Simulation summary

crystal  space group  case  functional  remark  highest-frequency Γ mode without LO–TO splitting [cm-1]
hexagonal InGaO3  #194  at 3 GPa  PET-OMAD-S+D3(BJ) (machine-learned potential)  without LO-TO splitting  676
rhombohedral InGa3B4O12  #155  -  MACE-MPA-0 (machine-learned potential)  without LO-TO splitting  1290
monoclinic HgZn3S4  #6  -  PET-OMAD-S (machine-learned potential)  without LO-TO splitting  338
Cd4STe3  Pmm2  -  GGA-PBEsol  without LO-TO splitting  256
Au6CSi2  P-62m  -  PET-OMat-S (machine-learned potential)  without LO-TO splitting  357
ZrC  P63mc  -  GGA-PBEsol  without LO-TO splitting  656
tetragonal HfZrS4  #115  -  r2SCAN+D3(BJ)+SOC  without LO-TO splitting  392
orthorhombic AuAlTi2O6  #25  -  MACE-MPA-0 (machine-learned potential)  without LO-TO splitting  941